Compound, Space group, Method, Result
Pd4MgSc3, I4/mmm, r²SCAN, mean net atomic charge of Sc from Bader analysis 1.61 e; mean net atomic charge of Mg from Bader analysis 1.56 e; mean net atomic charge of Pd from Bader analysis -1.59 e
YPd2Ag3, P6/mmm, r²SCAN, ε2 at 3 eV excluding the intraband (Drude) term 13; ε2 at 5 eV excluding the intraband (Drude) term 4.6
SrSn(AsO4)2, P-3, HSE06, calculated smallest direct gap 4.80 eV; calculated SOC-corrected band gap 4.58 eV; calculated Eg^dir (with SOC) 4.78 eV
Sn3Au5Sr2, Ibam, r²SCAN, volume 24.5 Å^3/atom